DFT results

wurtzite AlN with Ca on 25% of the cation sites and Ta on 12.5% of the cation sites, stress-free, one quasi-random Al30Ca12Ta6N48 cell
functional: DFT-r2SCAN
ε11^S (static, ⊥ c): 11.04
ε∥(0) for E ∥ c at fixed strain: 13.44

GaN (wurtzite), Sc content 16.7% of cation sites, (0001) film, equibiaxial strain -3%, one SQS realization, cell contents Ga40Sc8N48
functional: DFT (LDA)
remark: not checked against measurements
ε11^S (static, ⊥ c): 9.86
ε∥(0) for E ∥ c at fixed strain: 11.12

wurtzite-type AlN substituted with beryllium on 12.5% of the cation sites and compensating nitrogen vacancies on 4.17% of the nitrogen sites, zero pressure, one Al42Be6N46 SQS
functional: r2SCAN+rVV10
ε11^S (static, ⊥ c): 7.70
ε∥(0) for E ∥ c at fixed strain: 9.30

wurtzite GaN with Zn on 4.17% of the cation sites and Hf on 4.17% of the cation sites, stress-free, one quasi-random Ga44Zn2Hf2N48 cell
functional: DFT (LDA)
remark: not checked against measurements
ε11^S (static, ⊥ c): 9.99
ε∥(0) for E ∥ c at fixed strain: 11.21

GaN (wurtzite), B content 8.33% of cation sites, zero pressure, one Ga44B4N48 SQS
functional: DFT-r2SCAN
remark: not checked against measurements
ε11^S (static, ⊥ c): 9.81
ε∥(0) for E ∥ c at fixed strain: 11.04

wurtzite AlN with Zn on 16.7% of the cation sites and Hf on 16.7% of the cation sites, stress-free, one quasi-random Al32Zn8Hf8N48 cell
functional: DFT-HSE06
ε11^S (static, ⊥ c): 9.35
ε∥(0) for E ∥ c at fixed strain: 12.92

wurtzite AlN with Gd on 8.33% of the cation sites, (0001) film at 0% biaxial strain, one quasi-random Al44Gd4N48 cell
functional: DFT-PBEsol
remark: not checked against measurements
ε11^S (static, ⊥ c): 9.09
ε∥(0) for E ∥ c at fixed strain: 11.00

AlN (wurtzite), Sc content 25% of cation sites, (0001) film, equibiaxial strain +2%, one SQS realization, cell contents Al36Sc12N48
functional: r2SCAN+rVV10
remark: not checked against measurements
ε11^S (static, ⊥ c): 9.35
ε∥(0) for E ∥ c at fixed strain: 13.39

GaN (wurtzite), Lu content 4.17% of cation sites, zero pressure, one Ga46Lu2N48 SQS
functional: DFT-PBEsol
remark: not checked against measurements
ε11^S (static, ⊥ c): 10.26
ε∥(0) for E ∥ c at fixed strain: 11.41

wurtzite AlN with Zn on 8.33% of the cation sites and Zr on 8.33% of the cation sites, (0001) film at +1% biaxial strain, one quasi-random Al40Zn4Zr4N48 cell
functional: DFT (LDA)
remark: not checked against measurements
ε11^S (static, ⊥ c): 9.33
ε∥(0) for E ∥ c at fixed strain: 12.60

wurtzite GaN with compensating vacancies on 2.08% of the cation sites and compensating vacancies on 2.08% of the N sites, stress-free, Ga47N47 cell
functional: DFT (LDA)
remark: the gap is narrow, which makes responses unsure
ε11^S (static, ⊥ c): 10.24
ε∥(0) for E ∥ c at fixed strain: 11.26

wurtzite AlN with Sc on 16.7% of the cation sites, (0001) film at +2% biaxial strain, one quasi-random Al40Sc8N48 cell
functional: DFT (LDA)
remark: not checked against measurements
ε11^S (static, ⊥ c): 9.25
ε∥(0) for E ∥ c at fixed strain: 12.64

wurtzite ZnO, (0001) film at -1% biaxial strain
functional: DFT-r2SCAN
remark: not checked against measurements
ε11^S (static, ⊥ c): 8.64
ε∥(0) for E ∥ c at fixed strain: 9.43

wurtzite GaN alloyed with Ca and Ge at 16.7% and 16.7% of the cation sites, respectively, zero pressure, one Ga32Ca8Ge8N48 SQS
functional: r2SCAN+rVV10
remark: not checked against measurements
ε11^S (static, ⊥ c): 10.70
ε∥(0) for E ∥ c at fixed strain: 11.67

wurtzite AlN alloyed with Mg and Ti at 8.33% and 8.33% of the cation sites, respectively, (0001) film, equibiaxial strain -1%, one SQS realization, cell contents Al40Mg4Ti4N48
functional: DFT-PBEsol
remark: not checked against measurements
ε11^S (static, ⊥ c): 8.98
ε∥(0) for E ∥ c at fixed strain: 11.39

Mg-doped wurtzite ZnO with Mg on 50% of cation sites, filling adjacent (0001) planes one after another, σ = 0, Zn24Mg24O48 supercell
functional: DFT-HSE06
remark: not checked against measurements
ε11^S (static, ⊥ c): 6.71
ε∥(0) for E ∥ c at fixed strain: 7.52

wurtzite AlN alloyed with Zn and Ti at 16.7% and 16.7% of the cation sites, respectively, (0001) film, equibiaxial strain +2%, one SQS realization, cell contents Al32Zn8Ti8N48
functional: DFT-PBEsol
remark: not checked against measurements
ε11^S (static, ⊥ c): 11.01
ε∥(0) for E ∥ c at fixed strain: 14.62

wurtzite AlN alloyed with Zn and Ti at 25% and 25% of the cation sites, respectively, zero pressure, one Al24Zn12Ti12N48 SQS
functional: r2SCAN+rVV10
ε11^S (static, ⊥ c): 10.85
ε∥(0) for E ∥ c at fixed strain: 13.20

wurtzite AlN with Y on 16.7% of the cation sites, with the dopants filling adjacent basal planes in turn, stress-free, Al40Y8N48 cell
functional: DFT-HSE06
ε11^S (static, ⊥ c): 9.41
ε∥(0) for E ∥ c at fixed strain: 10.01

AlN (wurtzite), B content 16.7% of cation sites, (0001) film, equibiaxial strain 0%, one SQS realization, cell contents Al40B8N48
functional: DFT-PBEsol
remark: not checked against measurements
ε11^S (static, ⊥ c): 8.98
ε∥(0) for E ∥ c at fixed strain: 10.50

GaN (wurtzite), In content 33.3% of cation sites, (0001) film, equibiaxial strain +3%, one SQS realization, cell contents Ga32In16N48
functional: DFT-r2SCAN
remark: not checked against measurements
ε11^S (static, ⊥ c): 11.98
ε∥(0) for E ∥ c at fixed strain: 12.58

wurtzite Zn0.67Mg0.33O with Be on 8.33% of the cation sites, stress-free, one quasi-random Zn28Mg16Be4O48 cell
functional: DFT-HSE06
remark: not checked against measurements
ε11^S (static, ⊥ c): 7.51
ε∥(0) for E ∥ c at fixed strain: 8.26

wurtzite AlN with B on 8.33% of the cation sites, (0001) film at +2% biaxial strain, one quasi-random Al44B4N48 cell
functional: DFT-PBEsol
remark: not checked against measurements
ε11^S (static, ⊥ c): 9.08
ε∥(0) for E ∥ c at fixed strain: 10.61

wurtzite GaN alloyed with Mg and Nb at 4.17% and 2.08% of the cation sites, respectively, zero pressure, one Ga45Mg2NbN48 SQS
functional: DFT (LDA)
remark: not checked against measurements
ε11^S (static, ⊥ c): 10.03
ε∥(0) for E ∥ c at fixed strain: 11.26